DFT results

## (101) surface of α-cristobalite SiO2 with 4.9 Q³ silanols/nm², band of the antisymmetric deformation of CH3 bonded to O (6 modes per cell) at the reacting site before the step O-Hf(OMe)3* + H2S → O-Hf(OMe)2(SH)* + MeOH (earlier: Hf(OMe)4 monomer binds at O-H and loses OMe as MeOH), computational cell 1.6 nm² in area
rev-vdW-DF2 results
remark: not checked against measurements
infrared intensity (per cell, field normal to the surface): 8.4 km/mol